First-principles data

Compound  Space group  Case  Method  ΔEf [eV]
Hf2RuAl3  R-3m  neutral Al vacancy, 24-atom cell, from the pure elements  DFT (PBEsol)  2.72